According to PBE, Ga3SbAs2 (P3m1) has a bulk modulus B of 53 GPa. According to EAM (force field), Ag (Fm-3m) has a bulk modulus B of 104 GPa. As measured, it has a bulk modulus of 100.7 GPa (298 K, isothermal). At the PBEsol level, tetragonal ordered InSb0.5As0.5 (P-4m2) shows a bulk modulus B of 48 GPa. According to SevenNet-l3i5 (machine-learned potential), cubic VTiC2 (Fd-3m) has a bulk modulus B of 263 GPa. According to PET-MAD-S 1.6 (machine-learned potential), tetragonal ZrHfGe2S8 (P422) has a bulk modulus B of 103 GPa. According to MACE-MPA-0 (machine-learned potential), WMoN2 (Pmm2) has a bulk modulus B of 439 GPa. At the SevenNet-l3i5 (machine-learned potential) level, AlCoO3 (Pm-3m) shows a bulk modulus B of 214 GPa. According to MACE-MPA-0 (machine-learned potential), PbGeTi2O6 (P4/mmm) has a bulk modulus B of 166 GPa. According to SevenNet-l3i5 (machine-learned potential), tetragonal CoF2 (cobalt(II) fluoride) (P42/mnm) has a bulk modulus B of 94 GPa. When CoF2 (P42/mnm) is measured, the bulk modulus is 110.41 GPa (rutile, 298 K, adiabatic, Hill average from single-crystal elastic constants, ultrasonic pulse). At the r2SCAN level, rock-salt YAs (Fm-3m) shows a bulk modulus B of 81 GPa. At the PBE level, trigonal GaInAsSb (P3m1) shows a bulk modulus B of 46 GPa. According to PET-OMat-S+D3(BJ) (machine-learned potential), trigonal ordered AlAs0.5Sb0.5 (P3m1) has a bulk modulus B of 62 GPa. At the MACE-MPA-0 (machine-learned potential) level, orthorhombic ordered Hf0.75Ti0.25Si (Cmmm) shows a bulk modulus B of 109 GPa. According to PET-MAD-S 1.6+D3(BJ) (machine-learned potential), BiSbSeTe2 (R3m) has a bulk modulus B of 32 GPa. According to MACE-MPA-0 (machine-learned potential), Cd3BiPAs2 (P-6m2) has a bulk modulus B of 38 GPa. At the PET-OMat-S (machine-learned potential) level, trigonal Cr2Ti4CN (P-3m1) shows a bulk modulus B of 179 GPa. At the CHGNet 0.3.0 (machine-learned potential) level, Nb3WO8 (Cmmm) (remark: doubtful: it relaxed to a cell whose proportions differ from the given one's by over 8%) shows a bulk modulus B of 178 GPa. At the MACE-MPA-0+D3(BJ) (machine-learned potential) level, monoclinic ordered Cd0.625Zn0.375S (Cm) shows a bulk modulus B of 64 GPa. At the PET-OMAD-S (machine-learned potential) level, trigonal HfTaN (P31m) shows a bulk modulus B of 219 GPa. According to SevenNet-0 (machine-learned potential), orthorhombic Co9NbTaTi (Amm2) has a bulk modulus B of 203 GPa. According to PBE, cubic AlInCu (F-43m) has a bulk modulus B of 74 GPa. At the PET-OMat-S (machine-learned potential) level, Hg5S3Te2 (I-4m2) shows a bulk modulus B of 42 GPa. At the PET-MAD-S 1.6 (machine-learned potential) level, WMo3 (Pmma) shows a bulk modulus B of 192 GPa. According to PBEsol, hexagonal Ti3C2Ta (P63/mmc) has a bulk modulus B of 189 GPa.